Computed values

Task: estimate the HSE06 hybrid DFT result for SrCu10MnSb4S13 (space group Fmm2, No. 42).
Answer: magnetic moment 0.17 μB per atom

Task: estimate the r2SCAN meta-GGA result for BaTaO3 (space group Pm-3m).
Answer: magnetic moment 0.00 μB per atom

Q: What does r2SCAN meta-GGA give for NbV2Re6N6 (space group P6_3/mmc, No. 194)?
A: The magnetic moment is 0.00 μB per atom.

Q: What does r2SCAN meta-GGA give for CaZnAsF (space group R-3m)?
A: The magnetic moment is 0.00 μB per atom.

Q: What does r2SCAN+U give for Mg2MoO4 (space group Fd-3m, No. 227)?
A: The magnetic moment is 0.00 μB per atom.

Q: What does r2SCAN meta-GGA give for Zn2AlVN4 (space group I-4, No. 82)?
A: The magnetic moment is 0.00 μB per atom.

Q: What does r2SCAN meta-GGA give for BaSrSc6Ti2Os6Sb2 (space group P4mm, No. 99)?
A: The magnetic moment is 0.00 μB per atom.

Q: What does DFT (PBEsol) give for L21 Ru2VGe?
A: The magnetic moment is 0.00 μB per atom.

Task: estimate the r2SCAN+U result for LaMoO5 (space group P-1, No. 2).
Answer: magnetic moment 0.00 μB per atom

Task: estimate the r2SCANh result for CaPd3O4 (space group Cmmm).
Answer: magnetic moment 0.00 μB per atom

Task: estimate the r2SCAN meta-GGA result for HgCd2BeO4 (space group Pmn21).
Answer: magnetic moment 0.00 μB per atom

Task: estimate the r2SCAN+rVV10 result for Ta2Te3 (space group P6_3/mmc, No. 194).
Answer: magnetic moment 0.00 μB per atom